{"compound": "(101) surface of α-cristobalite SiO2 with 4.9 chlorine atoms per square nanometer", "system": "etch step (*O)3SiCl + HF(g) + H2O(g) → (*O)3SiF + HCl(g) + H2O(g) (HF replacing Cl, with H2O as the proton's relay), simulation box with 1.63 nm² in-plane area", "method": "r2SCAN+rVV10", "highest occupied level of the slab relative to the vacuum level before reaction [eV]": -8.57, "slab LUMO energy vs. vacuum before the reaction step [eV]": -1.77, "dipole change Δμ per cell along the outward surface normal (TS minus starting surface) [e Å]": 0.43}
{"compound": "fluorinated monoclinic HfO2(001), with 7.6 bridging F per nm², after replacing 1.9 O per nm² by 2 F each", "system": "periodic surface cell, 1.05 nm² in area", "method": "HSE06//r2SCAN+rVV10", "remark": "the starting surface has a lower form", "E_VBM − E_vac of the slab [eV]": -9.59, "absolute conduction band edge energy of the slab (vacuum scale) [eV]": -3.69}
{"compound": "bare Si(001) slab with 2×1 surface periodicity", "system": "reaction NH3(g) → NH2* + H* (dissociative adsorption) at facing atoms of two dimer rows (bare Si and bare Si), simulation box cross-sectional area: 2.36 nm2", "method": "r2SCAN+rVV10", "remark": "its k-points omit Γ, so the gap may be too wide", "highest occupied level of the slab relative to the vacuum level before the reaction [eV]": -5.35, "energy of the slab's lowest unoccupied state relative to the vacuum level before reaction [eV]": -4.77}
{"compound": "amorphous Si3N4 with NH2 and NH surface densities of 4.3 and 4.3 nm⁻²", "system": "etch step (*N)3SiF + H2O(g) → (*N)2SiF(OH) + *NH (H2O breaking the Si-N back bond), fourfold-coordinated Si, initially 1.61 Å from F and 1.74/1.74/1.75 Å from its N neighbors, 1.74 Å bond dissociates, 1.16 nm² simulation cell", "method": "r2SCAN+rVV10", "remark": "one patch of a glass that a learned potential made; one site of one small amorphous model; the surface is metastable, as it has a lower form", "highest occupied level of the slab relative to the vacuum level before reaction [eV]": -4.72, "slab LUMO energy vs. vacuum before the reaction step [eV]": -0.86, "dipole change Δμ per cell along the outward surface normal (TS minus starting surface) [e Å]": 0.06, "q_Hirshfeld(reacting N, TS) [e]": -0.34}
{"compound": "fluorinated (111)-oriented bixbyite In2O3 surface with 3.4 × 10¹⁴ bridging F atoms/cm²", "system": "etch step HF(g) → F (on 1 In) + H (on 1 O) (HF splitting its H-F bond, starting over In and O), simulation box with 1.78 nm² in-plane area", "method": "r2SCAN+rVV10", "highest occupied level of the slab relative to the vacuum level before reaction [eV]": -7.26, "slab LUMO energy vs. vacuum before the reaction step [eV]": -5.52, "change in outward dipole moment per cell from the initial surface to the adsorbed products [e Å]": -0.21}
{"compound": "H-adsorbed Ge(100) (θ = 9.4 H/nm², clean starting surface: p(2×2), buckled dimers)", "system": "periodic surface cell, 1.28 nm² in area", "method": "r2SCAN+rVV10", "remark": "a rebuilt layer, which a real surface needn't reach; this method missed its lab check on level shifts", "E_VBM − E_vac of the slab [eV]": -4.92, "absolute conduction band edge energy of the slab (vacuum scale) [eV]": -3.34}
{"compound": "hydroxylated monoclinic ZrO2(-111), with 4.5 bridging OH per nm²", "system": "reaction O-H* + InMe3 → O-InMe2* + CH4 (first ligand exchange), simulation box cross-sectional area: 1.33 nm2", "method": "r2SCAN+rVV10", "E_HOMO (slab, vs. vacuum, after reaction, any gas product removed) [eV]": -6.17, "slab LUMO energy relative to vacuum after the reaction step (any gaseous product removed) [eV]": -2.02, "difference in surface-normal dipole per cell, reacted surface without any gaseous product minus the step's starting surface (positive towards the vacuum) [e Å]": 0.07}
{"compound": "initially bare anatase TiO2(101), after adsorbing 3.4 HF per nm²", "system": "1.16 nm² cell", "method": "r2SCAN+rVV10", "remark": "a rebuilt layer, which a real surface needn't reach", "E_VBM − E_vac of the slab [eV]": -7.84, "absolute conduction band edge energy of the slab (vacuum scale) [eV]": -5.11}
{"compound": "hydroxylated α-Al2O3(0001) with 15.3 bridge-bonded OH per nm², after HCl adsorption of 1.5 per nm²", "system": "periodic surface cell, 1.37 nm² in area", "method": "HSE06//r2SCAN+rVV10", "E_VBM − E_vac of the slab [eV]": -7.88, "absolute conduction band edge energy of the slab (vacuum scale) [eV]": -2.02}
{"compound": "a-GaF3", "system": "periodic surface cell, 1.39 nm² in area", "method": "r2SCAN+rVV10", "remark": "one site of one small amorphous model", "E_VBM − E_vac of the slab [eV]": -9.67, "absolute conduction band edge energy of the slab (vacuum scale) [eV]": -5.37}
{"compound": "(2×1)-reconstructed Si0.5Ge0.5(100) surface with each dimer atom terminated by one chlorine atom", "system": "etch step (*Si)GeCl3 → *SiCl + GeCl2(g) (GeCl2 leaving; once the site has reacted with 2 HCl), on the Ge atom starting with three Ge–Cl bonds (2.15, 2.16, 2.16 Å) and one Ge–Si bond (2.45 Å), rupture of the 2.16 and 2.45 Å bonds, 1.22 nm² per cell", "method": "r2SCAN+rVV10", "remark": "includes the strain of a crowded layer; its k-points omit Γ, so the gap may be too wide; may include the relief of strain in an etched pit; one random arrangement of the alloy", "highest occupied eigenvalue of the reacted slab, referenced to the vacuum level, with no gas-phase products present [eV]": -6.29, "lowest unoccupied energy level of the slab relative to vacuum after the reaction step and removal of any gaseous product [eV]": -4.62}
{"compound": "bare NiO(100)", "system": "1.38 nm² cell", "method": "r2SCAN+rVV10", "E_VBM − E_vac of the slab [eV]": -4.80, "absolute conduction band edge energy of the slab (vacuum scale) [eV]": -2.91}
{"compound": "monolayer MoS2 with 11.5 × 10¹⁴ cm⁻² of adsorbed hydrogen", "system": "periodic surface cell, 1.40 nm² in area", "method": "r2SCAN+rVV10", "remark": "a rebuilt layer, which a real surface needn't reach", "E_VBM − E_vac of the slab [eV]": -4.69, "absolute conduction band edge energy of the slab (vacuum scale) [eV]": -4.23}